Mg3Be3S5Te (P3m1, No. 156) was studied in MACE-MPA-0 (machine-learned potential), where its formation energy per atom equals -1.03 eV/atom.
Within PBEsol, Bi2In2NiAg (F222, No. 22) (remark: without LO-TO splitting) is found to have a top zone-centre optical mode of 152 cm^-1.
Ga2NP (R3m) was studied in r²SCAN-L, where its mean atomic volume equals 15.7 Å³/atom.
A15 Ta3Ge (Pm-3n, No. 223) was studied in HSE06, where its formation energy per atom equals -0.24 eV/atom.
strontium iodide (R-3m, No. 166) was studied in r²SCAN+rVV10 (remark: without LO-TO splitting), where its top zone-centre optical mode equals 135 cm^-1.
K2MgZnAs2 (P-4m2) was studied in LMBJ, where its calculated energy band gap equals 1.69 eV.
Si2GeGa (Cm) was studied in HSE06, where its mean atomic volume equals 19.2 Å³/atom.
Al3PdSr3Ge2 (P-62m, No. 189) was studied in PBEsol, where its incompressibility equals 60 GPa.
Within PBEsol, BaAuAlGe2 (I4mm) is found to have a ρ(300 K) of 14.6 uOhm cm.
Sc3As2 (R-3m, No. 166) was studied in PBEsol, where its density of states N(E) averaged over approximately E_F ± 0.2 eV equals 0.842 states/eV per atom.
Within SevenNet-0 (machine-learned potential), ordered Sn0.5Ge0.5 (P-3m1, No. 164) (+1.6% biaxial strain in the (0001) plane) is found to have a mean atomic volume of 30.6 Å³/atom.
Within HSE06, Ba4SbICl4 (Cm, No. 8) (+1.5% uniaxial strain along [010], other dimensions held) is found to have a calculated energy band gap of 2.35 eV.
ordered BeSe0.5S0.5 (Imma, No. 74) was studied in PBEsol+D3(BJ), where its hole effective mass (harmonic mean over directions) equals 0.601 m_0.
Within r²SCAN, Mo2V3 (R-3m, No. 166) (-2.25% uniaxial strain along [0001]) is found to have a mean atomic volume of 14.1 Å³/atom.
CuCdOS (P4/nmm, No. 129) (+1.5% biaxial strain in the (100) plane, other dimensions held) was studied in HSE06, where its density of states N(E) averaged over approximately E_F ± 0.2 eV equals 0.159 states/eV per atom, its strain energy equals 2.617 meV/atom and its mean in-plane normal stress in the tension-positive convention equals 1.484 GPa.
NbMo2VC4 (Cmmm, No. 65) was studied in PBEsol (remark: without LO-TO splitting), where its top zone-centre optical mode equals 714 cm^-1.
Within PET-MAD-S 1.6 (machine-learned potential), Rb4BeP2 (R-3m) is found to have a shear modulus (VRH average) of 6.97 GPa, a Hill Young's modulus E_H of 18.45 GPa, an elastic modulus C11 of 28.24 GPa, an elastic modulus C12 of 13.04 GPa, an elastic modulus C13 of 8.56 GPa and an elastic modulus C33 of 40.36 GPa.
YNaPoTe (R-3m, No. 166) was studied in PBEsol, where its ρ equals 5.862 g/cm³, its average nearest-neighbor distance equals 3.126 Å, its unit-cell edge length a equals 4.406 Å, its c-axis lattice parameter equals 45.33 Å and its avg. NN distance at the Y site (6 neighbors) equals 3.101 Å.
Within PBEsol, La2Ir3Ga (R-3m) is found to have a density of states N(E) averaged over approximately E_F ± 0.2 eV of 0.514 states/eV per atom, a shear modulus (VRH average) of 49.65 GPa, a Hill Young's modulus E_H of 135.0 GPa, an elastic modulus C11 of 262.3 GPa, an elastic modulus C12 of 91.96 GPa and an elastic modulus C13 of 116.1 GPa.
AlSiP (P3m1) (-1.5% biaxial strain in the (0001) plane) was studied in r²SCAN (remark: without LO-TO splitting), where its top zone-centre optical mode equals 516 cm^-1.
Within MACE-MPA-0 (machine-learned potential), Ga2ZnAu3 (P4/mmm, No. 123) is found to have an elastic modulus C11 of 91.08 GPa, an elastic modulus C12 of 71.20 GPa, an elastic modulus C13 of 79.06 GPa, an elastic modulus C33 of 138.7 GPa and an elastic modulus C44 of 4.11 GPa.
Within PBEsol, Cu4CaP2 (R-3m, No. 166) (+0.5% biaxial strain in the (0001) plane) is found to have a calculated energy band gap of 0.00 eV.
K2SF6 (Fm-3m, No. 225) was studied in r²SCAN, where its mean atomic volume equals 15.0 Å³/atom.
Within r²SCAN, Li5LaF8 (I-4m2, No. 119) is found to have a hole effective mass (harmonic mean over directions) of 3.911 m_0.
Within HSE06, HfPd5 (Cmmm, No. 65) is found to have a density of states N(E) averaged over approximately E_F ± 0.2 eV of 0.218 states/eV per atom.
Within TM, MnN (I4/mmm) is found to have a magnetic moment per atom of 0.00 μB/atom.
Within LDA, palladium monotelluride (P4_2/mmc, No. 131) is found to have a density of states N(E) averaged over approximately E_F ± 0.2 eV of 0.164 states/eV per atom and an average band velocity magnitude at E_F of 6.990 10⁵ m/s.
In experiments on AgInSe2 (I-42d), the band gap is 1.2 eV. chalcopyrite silver indium selenide (I-42d, No. 122) was studied in HSE06, where its calculated energy band gap equals 0.95 eV.
Within HISS, Ni2W (P6/mmm, No. 191) is found to have a lowest zone-centre optic mode frequency (negative when imaginary) of 46.04 cm^-1.
WAl2 (Cmcm) was studied in HSE12s, where its lowest zone-centre optic mode frequency (negative when imaginary) equals 131.3 cm^-1.
Within HSE06, C11b AlCr2 (I4/mmm, No. 139) (-0.8% biaxial strain in the (110) plane) (remark: without LO-TO splitting) is found to have a top zone-centre optical mode of 442 cm^-1.
Within LDA, Pb4S3Se3Te2 (P3m1) is found to have a density of states N(E) averaged over approximately E_F ± 0.4 eV of 0.562 states/eV per atom.